Zn8S4Se3Te in Pmm2, #25, neutral Zn-site vacancy (site 5 of 5), supercell of 32 atoms | LDA | calculated widest gap near the Fermi level: 1.157 eV | calculated gap between filled and empty levels: 0.000 eV
Na2CaZn2O4 in C2/m, neutral Zn interstitial, 27-atom cell | r2SCAN | calculated widest gap near the Fermi level: 1.780 eV | calculated gap between filled and empty levels: 1.780 eV